DFT results

InGa2AlSb4 (R3m, #160) | DFT-LDA | lowest zone-center optical phonon frequency (negative if imaginary) 31.54 cm⁻¹
TiSTe, 2D sheet, both in-plane lattice constants changed by +1% | PET-OMAD-S (machine-learned potential) | energy relative to the unstrained structure 1.603 meV/atom | mean in-plane stress (σxx + σyy)/2 (negative in compression) 0.804 N/m